DFT results

HSE gives W<sub>In</sub> in cubic InTe (Fm-3m) (1 in 16) a substitutional energy of 2.25 eV.

LDA predicts that Al<sub>Ga</sub> (site 3 of 3) in tetragonal InGaP<sub>2</sub> (P-4m2) (1 in 8) (remark: doubtful: it includes the strain energy of another functional's geometry) has a substitutional energy of -0.42 eV.

rev-vdW-DF2 predicts that Te<sub>Se</sub> in tetragonal La<sub>5</sub>CSe<sub>4</sub> (I4) (1 in 12) (remark: doubtful: it includes the strain energy of another functional's geometry) has a substitutional energy of 1.14 eV.

r²SCAN predicts that C<sub>N</sub> in tetragonal Al<sub>2</sub>NP (P-4m2) (1 in 8) has a substitutional energy of 2.83 eV.